DFT results

We ran DFT-HSE06 on interstitial C near the interface of SiO2 on 4H-SiC(1-100) (1.1 Å into the amorphous SiO2 from interface 1, bonded to 1 C + 1 O at charge +2, bonded to 1 O + 2 Si at charge -2) (remark: one site in one model; one charge is only metastable; includes a wider rearrangement of the stack; the defect moves or rebonds away from this site; this method missed its lab check) and found that its thermodynamic charge-state transition energy (-1/-2) measured from the valence band top of 4H-SiC is 3.49 eV, its -1/-2 ionization level below the CBM of 4H-SiC is -0.36 eV, its Fermi level above the amorphous SiO2 VBM at which charge states -1 and -2 have equal formation energy is 5.67 eV and its EC − Et (-1/-2, a-SiO2) is 1.80 eV.